First-principles data

N5Ta4Ti (No. 87) by r²SCAN -> magnetic moment 0.00 Bohr magnetons per atom
NiSn3Zr5 (No. 193) by r²SCAN -> ρ_calc 7.64 g/cm^3, energy above the lowest-energy combination of other phases 27 meV per atom, E_coh 5.38 eV/atom, DOS at the Fermi level 0.89 per eV per atom